Computed values

Crystal & Space group & Functional & Near-Fermi-level density of states (DOS, window half-width ≈ 0.4 eV) [states/eV per atom] \\
\hline
tantalum tungsten nitride (TaW$_3$N$_4$) & C2 & DFT-PBE & 0.473 \\
Ta2AsP & Imm2 & DFT (LDA) & 0.209 \\